| formula | space group | functional | formation energy per atom [eV per atom] |
|---|---|---|---|
| hafnium zirconate | P4/mmm, #123 | SevenNet-0 (machine-learned potential) | -3.41 |